Computed values

a free-standing ZrO₂ slab (parent phase: monoclinic P21/c, orientation: (011), cation layers: 8) (H₂O uptake: 3 per 38 Å² per face) was studied in r2SCAN on r2SCAN+rVV10 geometries (remark: not checked against measurements; sensitive to the arrangement of H), where its magnitude of the vacuum-level step across the film equals 0.00 eV.
N(CH₃)₄⁺-assisted Si–O cleavage by aqueous OH⁻ in the SiF₃-OSi(OH)₃ model of SiO₂ (3 more waters included explicitly, 1 mol dm⁻³ etchant with its components already associated, proceeds associatively) was studied in ωB97M-V/SMD//B3LYP-D4 (remark: this method missed its lab check), where its relative electronic energy of the pre-reactive complex (separated reactants set to zero) equals -106.3 kJ/mol, its relative electronic energy of TS1 (Si–O formation and H transfer, separated reactants set to zero) equals -104.9 kJ/mol, its electronic energy of the first intermediate (adduct) relative to the separated reactants equals -182.0 kJ/mol, its electronic energy of TS2 (Si–O bond formation) relative to separated reactants equals -145.6 kJ/mol, its electronic energy change on forming the second intermediate (an adduct) from the isolated reactants equals -160.0 kJ/mol and its E(TS3) − E(separated reactants) for the step with 3 H transfers equals -113.0 kJ/mol.
A Ga atom (bonded to 4 O at 1.83 to 1.92 Å) in amorphous indium gallium zinc oxide with an atomic ratio of In:Ga:Zn = 4:1:1 (pristine structure from quench run 4) was studied in DFT-r2SCAN (remark: such values missed their lab check; a learned potential made the glass), where its C_Q(⁷¹Ga) equals 27.5 MHz and its asymmetry parameter of the nuclear quadrupole interaction equals 0.40.
Within transition-state theory on ωB97M-V//r2SCAN+rVV10 (no better than guessing on published processes), the initial uptake of methylsilane with no inhibitor on Si0.5Ge0.5(100)-(2×1), with one H on each dimer atom versus amorphous SiO2 with 4.1 OH per nm² (precursor pressure of 10 Pa) (remark: r2SCAN+rVV10 missed its lab check on sticking probabilities; first steps on ideal surfaces, not a film's selectivity; one patch of a glass that a learned potential made; the slab has a lower form; this approach missed its lab check on selectivity) is found to have a log10 of the uptake rate on H-terminated SiGe over that on SiO2 (400 °C) of -2.8, a log10 of the uptake rate on H-terminated SiGe over that on SiO2 (500 °C) of -2.2 and a log10 of the uptake rate on H-terminated SiGe over that on SiO2 (600 °C) of -2.5.